Calculations on a neutral vanadium-on-Ta antisite in Rh6TaV in P4/mmm, no. 123 (simulation box of 32 atoms) with r²SCAN yield a DOS within ~0.4 eV of EF of 0.626 states/eV per atom.
Calculations on Zr substituting for Hf (3-fold site) in Hf8C4N in R-3m (1 in 16) with r²SCAN yield a cell length a of 6.542 Å, a lattice constant c of 15.82 Å, an average bond length at the dopant site (3 nearest neighbors) of 2.289 Å and a change in cell volume per atom of 0.322 %.
With HSE06, we obtain for a neutral Cu interstitial in MnS2O6F2 in P-3 (33-atom cell) (remark: doubtful) a theoretical largest gap near EF of 2.947 eV, a theoretical energy of the lowest unoccupied state relative to the highest occupied state of 2.756 eV, a total magnetic moment per cell of 14 Bohr magnetons and a maximum local spin moment of 4.649 Bohr magnetons.
With LDA, we obtain for W substituting for Mo (next to 6 Se) in a sheet of NbMo2Se4Te2 (1 in 6) (remark: doubtful: it includes the strain energy of another functional's geometry) a substitution energy of 0.42 eV.
With PBEsol, we obtain for AgGaSTe in Cc, no. 9 (remark: without LO-TO splitting) a highest phonon wavenumber at q = 0 (without LO–TO splitting) of 323 1/cm.
Calculations on Re_Mn in AsMnPdPt4 in P4/mmm, no. 123 (substituted fraction x = 1/4) with r²SCAN yield a DOS within ~0.4 eV of EF of 0.377 states/eV per atom, a spin polarisation near the Fermi level of 29.33 %, a total magnetic moment per cell of 16.55 Bohr magnetons and a maximum local spin moment of 4.356 Bohr magnetons.
With HSE06, we obtain for the (101) surface of Au4Cu in I4/mmm (11.3 Å film) a DOS within ~0.2 eV of EF of 0.279 states/eV per atom.
With r²SCAN, we obtain for Zn_Si (site 1 of 2) in coesite (silicon(IV) oxide) (substituted fraction x = 1/8) a total magnetic moment per cell of 2 Bohr magnetons and a maximum local spin moment of 0.481 Bohr magnetons.